Formula	Symmetry	System	Method	Remark	DMFT plasma energy from the partial conductivity sum rule with a cutoff of 0.5 eV [eV]
LiFeAs	I-4m2	u: 9.0, j: 1.0, double counting: fixed, bands: r2scan, kelvin: 600, wavelength: 5000	r2SCAN+DMFT at 600 K with U = 9 eV, J = 1 eV, no U on the anions and a fixed double counting, paramagnetic, from the conductivity under 0.5 eV	-	2.90
Ti3N2Cl2	R-3m	double counting: following, bands: r2scan, kelvin: 600, wavelength: 633	r2SCAN+DMFT at 600 K with no U on the anions, paramagnetic, from the conductivity under 0.5 eV	-	3.45
W2IrB6	Cmcm	double counting: fixed, kelvin: 600, wavelength: 633	r2SCAN+DMFT at 600 K with a fixed double counting, paramagnetic, from the conductivity under 0.5 eV	-	3.99
Cs5Co9ZnAs10	I-4	double counting: fixed, bands: r2scan, kelvin: 600, wavelength: 5000	r2SCAN+DMFT at 600 K with no U on the anions and a fixed double counting, paramagnetic, from the conductivity under 0.5 eV	-	3.00
FeCoSi2	P2_1	double counting: fixed, bands: r2scan, kelvin: 600, wavelength: 5000	r2SCAN+DMFT at 600 K with a fixed double counting, paramagnetic, from the conductivity under 0.5 eV	-	2.39
MgMo2O4	Fd-3m	u: 4.2, double counting: following, bands: r2scan, kelvin: 600, wavelength: 633	r2SCAN+DMFT at 600 K with U = 4.2 eV and no U on the anions, paramagnetic, from the conductivity under 0.5 eV	as a metal, which may be false	3.37
YRuWO6	Pna2_1	double counting: following, bands: r2scan, kelvin: 600, wavelength: 633	r2SCAN+DMFT at 600 K with no U on the anions, paramagnetic, from the conductivity under 0.5 eV	as a metal, which may be false	0.80
Sr2LaTi3O9	P-3c1	double counting: following, bands: r2scan, kelvin: 600, wavelength: 5000	r2SCAN+DMFT at 600 K with no U on the anions, paramagnetic, from the conductivity under 0.5 eV	-	2.40